Computed values

| compound | space group | method | maximum atomic magnetic moment μ_max [μ_B] | net magnetization [T] |
|---|---|---|---|---|
| Cs₃Mo₂I₉ | R3m, #160 | r²SCAN+rVV10 | 2.28 | 0.12 |